Computed values

Calculations on BiIn2GaSe6 (R3) (+5.4% shear strain between [11-20] and [0001]) with DFT (PBEsol) (remark: doubtful) yield a mh* (harmonic average over directions) of 0.576 mₑ.
Calculations on SrGeTeS₆ (P-31m) with r2SCAN meta-GGA yield an atomic volume of 25 Å3/atom.
With DFT (PBEsol), we obtain for a two-dimensional structure of ReMoS₄ a mean density of states in a window of roughly ±0.2 eV centred on EF of 0.496 states/eV per atom.
Calculations on PdRu3 (Pm-3m) with PET-OMat-S (machine-learned potential) yield an atomic volume of 14 Å3/atom.